the reaction Si2H6(g) → 2 Si(s) + 3 H2(g) was studied in rev-vdW-DF2 (remark: not checked against measurements), where its electronic energy of reaction equals -0.58 eV, its Δ_rG at 200 °C, p_i = 1 bar for every gas equals -1.56 eV, its Δ_rG at 300 °C, p_i = 1 bar for every gas equals -1.74 eV and its Δ_rG at 400 °C, p_i = 1 bar for every gas equals -1.92 eV.

Within transition-state theory on optB88-vdW//r2SCAN+rVV10, the reaction O-H* + MoO2Cl2 → O-MoO2Cl* + HCl at a full inhibitor layer of tris(dimethylamino)(methyl)silane (bound by SiMe(NMe2)3 + H* → SiC5H15N2* + C2H7N; 1.8 per nm²) on amorphous Al2O3 surface with an OH density of 7.2 nm⁻² (cell footprint 1.11 nm², gas pressure set to 10 Pa) (remark: not checked against measurements; one patch of a glass that a learned potential made; other bonds change too; the slab has a lower form; with estimated vibrations) is found to have an activation energy for reaction out of the adsorbed state from the Arrhenius equation at 400 °C of 1.17 eV, a log10(k/s⁻¹) from the adsorbed state at 400 °C of 4.5, a decadic logarithm of the reverse reaction rate constant, k in s⁻¹, at 400 °C of 9.7 and a lg of the reactive collision probability at the surface at 400 °C of -4.3.

InP (F-43m) with Mg on 1.56% of the In sites (3.1×10²⁰ cm⁻³) (periodic array of neutral dopants, at the undoped r2SCAN+rVV10 lattice) was studied in DFT (r2SCAN) (remark: the same calculation in HSE06 missed its lab check), where its SOC-induced change in optical effective mass (undoped host, rigid bands, same hole concentration) equals 14 %.

Within B3LYP-D4/C-PCM, the third transition state in the aqueous cleavage of the Si-N bond of Si(NH2)2F-NHSiH3 (a cluster model of silicon nitride) by HF2⁻ (1 further explicit water, etchant at 1 mol/L, associative path; at this point: Si-F forms) is found to have a Si-N bond distance (bond to the leaving group) of 1.766 Å, a magnitude of the imaginary frequency ν‡ of 163 cm⁻¹, a forming Si–F bond distance of 2.372 Å and an angle between the forming bond and the leaving-group bond of 167 deg.

the reaction cyclo[C(CHCH2)CHCHCHCH]* + O* → cyclo[C(CHCH)CHCHCHCH]* + OH* on Ru(0001) was studied in r2SCAN+rVV10//rev-vdW-DF2 (remark: not checked against measurements), where its reaction energy relative to isolated adsorbed species, without coadsorbate interactions equals 0.58 eV.

Within DFT (r2SCAN), tetragonal (P42/nmc) HfO2 with Dy on 6.25% of the cation sites and compensating vacancies on 1.56% of the O sites (stress-free, one quasi-random Hf30Dy2O63 cell) (remark: not checked against measurements; the tetragonal cell is distorted, and is tetragonal only on average; the atoms moved further after the cell was relaxed, which leaves some stress; 4f levels left out) is found to have a calculated energy gap (counting any defect levels) of 4.85 eV.

An O atom (bonded to 2 In and 2 Zn; 2.91 Å from the defect) at interstitial H (charge +1; as a hydroxyl; nearest metals Zn at 2.3 Å, Zn at 2.6 Å, In at 2.6 Å, In at 2.6 Å and Ga at 2.8 Å) in non-crystalline In–Ga–Zn oxide with [In]:[Ga]:[Zn] = 5:1:3 was studied in LAK on r2SCAN geometries (remark: such values missed their lab check; a learned potential made the glass), where its ¹⁷O quadrupolar coupling constant C_Q equals 3.50 MHz.

rock-salt MgO ((111) film clamped to the lattice of VN, space group R-3m, pseudocubic axes a ≤ b ≤ c, single domain at 0 K and fixed strain) was studied in DFT (LDA) (remark: not checked against measurements; r2SCAN+rVV10 misses the rise in permittivity seen in real (Be,Mg)O films), where its relative permittivity normal to the film between −1 and +1 MV/cm equals 8.39, its change in out-of-plane polarization from 0 to 1 MV/cm equals 0.65 μC/cm² and its energy density ∫E dP on charging to 1 MV/cm along the surface normal equals 0.33 J/cm³.

a single W adatom on Ta(110) with Sn in a quarter of its top layer was studied in r2SCAN+rVV10 (remark: the added element's arrangement is assumed), where its minimum adatom–Ta distance in the ground-state adsorption geometry equals 2.43 Å, its adsorption height at the most stable site, measured from the clean surface's topmost atom equals 1.13 Å, its q_Bader at the most stable adsorption site equals -0.56 e and its magnitude of the adatom's Hirshfeld magnetic moment (spin only) at the lowest-energy site equals 0.00 μB.

SiHOH adsorbed on Si-terminated tetragonal MoSi2(112) was studied in RPBE//rev-vdW-DF2 (remark: the same calculation in rev-vdW-DF2 missed its lab check), where its formation energy relative to H2O(g), SiH4(g) and H2(g) equals -0.75 eV.

Within DFT (r2SCAN), a substitutional Re impurity at the Ge site in zinc-blende GeSi (ordered structure, -1 charge state) is found to have a distance of the rhenium atom from its nominal lattice position of 0.00 Å.

Within DFT (r2SCAN), an O atom (bonded to 2 Ga and 1 Zn at 1.86 to 1.96 Å) in amorphous gallium zinc oxide with an atomic Ga:Zn ratio of 1:1 (non-defective cell, melt-quench realization 2) (remark: such values missed their lab check; a learned potential made the glass) is found to have a ¹⁷O quadrupolar coupling constant C_Q of 4.87 MHz and a quadrupole asymmetry parameter η of 0.71.

Within rev-vdW-DF2, substitutional S at a lattice site 5.2 Å below the ferromagnetic Ni(100) surface is found to have a height h of S above the top atoms of the bare surface of -5.16 Å, a shift of S from its lattice site of 0.25 Å, a shortest S–Ni distance of 2.31 Å, a net Bader charge of S of -0.51 e, a change in the slab's magnetic moment of -1.4 μB and a largest host-lattice atomic displacement u_max of 0.05 Å.

A substitutional Ir impurity at the Sc site in ScAl3 [Pm-3m, #221] (chemical-potential range limited by precipitation of the pure elements or by vacancies forming spontaneously, without other compounds as competing phases) was studied in DFT (r2SCAN) (remark: not checked against measurements), where its heat of solution of bulk iridium at the Al-rich limit equals -0.58 eV and its heat of solution of bulk iridium at the Sc-rich limit equals 1.38 eV.

The reaction Hf(CH3)2* + F* + CH4(g) → Hf(CH3)3* + HF(g) at a top Hf atom (originally bonded to 6 F) on glassy HfF4 (simulation cell with a 1.39 nm² cross-section parallel to the surface) was studied in r2SCAN+rVV10 (remark: not checked against measurements; one site of one small amorphous model), where its ligand uptake energy (negative = exothermic) equals 2.89 eV.

Within r2SCAN with a full core hole, an O atom (neighbours Ga at 1.89 Å (which has 4 O), In at 2.22 Å (5 O), In at 2.23 Å (5 O), In at 2.44 Å (6 O); 1.75 Å from the defect) at an O vacancy (charge +2; the missing O was bonded to 2 In and 1 Ga; nearest metals Ga at 2.0 Å, In at 2.0 Å, In at 2.9 Å, In at 3.4 Å and Ga at 3.5 Å) in amorphous In-Ga-Zn oxide (In:Ga:Zn = 1:2:1) (remark: such values missed their lab check; a learned potential made the glass; includes a lasting rearrangement of the glass) is found to have an O K-edge XAS onset shift vs. the same atom in the defect-free structure of -0.06 eV and a shift of the intensity-weighted mean energy of the O K-edge absorption vs. the same atom with the defect absent of -0.06 eV.